Formula, Symmetry, Case, Functional, Remark, Total magnetic moment per atom [Bohr magnetons per atom]
PuZnPd, "Imma, No. 74", -, DFT (PBEsol), -, 1.93
PtNi3(100) surface, "I4/mmm, No. 139", 7.2 Å thick film, r2SCAN+rVV10, -, 0.73
CoPt(110) surface, "I41/amd, No. 141", 9.2 Å thick film, hybrid DFT (HSE06), "doubtful: the cells may be in different spin or electronic states, so their differences needn't come from the stated change", 1.26
Mn2Ge(001) surface, "I4/mmm, No. 139", 18.4 Å thick film, DFT (PBEsol), -, 1.08